First-principles data

- Ge<sub>6</sub>SSe<sub>3</sub>Te<sub>2</sub> in P3m1, trigonal, neutral Te monovacancy (V<sub>Te</sub>) (site 2 of 2), 36 atoms per supercell, pure elements as reference: MS2 E<sub>form</sub> 2.3 eV
- TiIr<sub>4</sub>Al<sub>5</sub>(110) slab in P4/mmm, tetragonal, film 6.2 angstroms in thickness: HSE06 hybrid DFT computed band-gap energy 0.0 eV
- SiTe in Cmc2<sub>1</sub>, orthorhombic, 2D sheet, 1-layer: PET-OMat-S+D3(BJ) (machine-learned potential) ΔH<sub>f</sub> 0.1 eV atom⁻¹
- BaZnIn(010) slab in C2/m, monoclinic, film 5.0 angstroms in thickness: DFT-LDA work function φ 2.0 eV